Computed values

Q: What does r²SCAN give for Ga3 Ir1 Pt1 [P-4c2]?
A: The volume per atom is 16 A^3/atom.

Q: What does HSE give for Al1 Au1 Li2 Sb2 [I-42d]?
A: The E_f is -0.5 eV atom⁻¹.

Task: estimate the r2SCAN+U result for Bi8Fe5Cr3O24 [P1].
Answer: D_calc 8.40 g cm⁻³ and energy relative to competing phases 16 meV per atom

Task: estimate the r2SCAN's bands fitted to HSE06's (with spin-orbit coupling) result for Hg2 In1 Na1 Te4 [I-4] (temperature: 600, bands: hse06, carriers: holes, doping: 19).
Answer: energy gap E_g of the band structure used, at the HSE06+SOC level 0.62 eV

Task: estimate the Boltzmann equation in PET-MAD, on a structure that the potential relaxed and DFT didn't result for ZnGa2GeN4 [Pmn21] (temperature: 300).
Answer: isotropic average of the lattice thermal conductivity κ_l at room temperature from MLP-based BTE calculations 95.33 W/m·K, MLIP-BTE lattice thermal conductivity κ_L in the best-conducting direction at room temperature 97.76 W/m·K, Boltzmann-transport lattice thermal conductivity κ_l along the poorest-conducting direction at room temperature from a machine-learned force field 91.47 W/m·K, ratio of maximum to minimum directional lattice thermal conductivity at room temperature from the Boltzmann transport equation with a machine learning interatomic potential 1.07, average isotopically pure lattice thermal conductivity at room temperature (BTE, machine-learning potential) 104.84 W/m·K and MLIP-BTE average phonon linewidth normalized by frequency at room temperature 0.45 %

Q: What does HSE06+D3 give for Ag1 Li1 S4 Si1 Sr1 [I-4]?
A: The volume per atom is 20 A^3/atom.

Q: What does r²SCAN give for As1 Cd1 In1 Mg1 Se2 [P6_3mc]?
A: The D_calc is 4.80 g cm⁻³, the energy relative to competing phases is 18 meV per atom and the atomisation energy per atom is 3.04 eV atom⁻¹.

Q: What does AMSET without the carriers' screening of phonons (r2SCAN's bands fitted to HSE06's, with spin-orbit coupling) give for Ag2ZnO2 [C2/c]?
A: The μ_n at 900 K from AMSET is 20 cm² V⁻¹ s⁻¹, the maximum n-type power factor at 900 K (AMSET) is 6.5 μW/(cm K²), the thermoelectric power from AMSET for 10¹⁹ electrons/cm³ at 900 K is -345 μV/K, the maximum figure of merit zT under electron doping at 900 K using an assumed lattice thermal conductivity is 0.43, the AMSET electron mobility along the second-best axis at 900 K is 19 cm² V⁻¹ s⁻¹ and the inverse electron lifetime due to polar phonons in the impurity-free crystal at 900 K is 162.0 per ps.

Q: What does r2SCAN+U give for Fe1 Mo1 O3 [R-3]?
A: The D_calc is 5.98 g cm⁻³.

Q: What does r²SCAN give for C4 Cr3 Tc2 [R3m]?
A: The bulk modulus K is 348 GPa.

Task: estimate the r²SCAN result for Li2 O5 Zn4 [I-4].
Answer: mean LO-phonon energy E_LO 68 meV, clamped-ion dielectric constant ε_∞ for polaron modeling 3.84 and ε_static (polaron model input) 9.0

Q: What does r2SCAN+rVV10 give for Au1 K1 Rb1 Sb1 [Pmmn]?
A: The E_f is -0.6 eV atom⁻¹.

Q: What does r2SCAN+rVV10 give for Al6 Au5 Hg1 Li1 Mg11 O24 [P-1]?
A: The E_f is -2.5 eV atom⁻¹.

Q: What does r²SCAN give for Al7 Ga5 O16 [R3m]?
A: The G is 63 GPa.

Task: estimate the Boltzmann equation in PET-OMat, on a structure that the potential relaxed and DFT didn't result for Cu3CdFeGaTa2O12 [P-1] (temperature: 300).
Answer: coherence fraction κ_C/κ_L at room temperature (MLIP, BTE) 27.47 %, four-phonon scattering rate normalized to the total rate for heat-carrying phonons at room temperature (BTE with MLP force constants) 15.7 %, MFP below which phonons contribute 50% of κ_lat at room temperature (ML potential, BTE) 3.6 nm, κ_L along a at room temperature (MLIP, BTE) 2.29 W/m·K, κ_L along b at room temperature (BTE, MLIP) 2.35 W/m·K and c-axis lattice thermal conductivity at room temperature from the Boltzmann transport equation with a machine-learned potential 2.33 W/m·K

Task: estimate the Boltzmann equation in PET-MAD, on a structure that the potential relaxed and DFT didn't result for Mg2 N2 Zn1 [R-3m] (temperature: 300, grain: 20).
Answer: average lattice thermal conductivity at room temperature for a grain size of 20 nm (BTE, machine-learning potential) 9.36 W/m·K